Computed values

With r²SCAN, we obtain for Sr2Ag2PBi (space group P3m1) a calculated band gap of 0.00 eV.
With rev-vdW-DF2, we obtain for PdPtTe₂ (space group P-3m1, trigonal) (m/n superlattice, m = 3, n = 3) (remark: doubtful: the k-mesh, or the interpolation on it, may be too coarse) a density of states within about 0.4 eV of the Fermi level of 0.552 states/eV per atom.
With HISS, we obtain for a sheet of GeP an electron affinity of 4.17 eV.
Calculations on BiSbTe₂Se₂ (space group Cm, monoclinic) (m/n superlattice, m = 1, n = 1) with r²SCAN yield a volume of 34.5 Å³ per atom.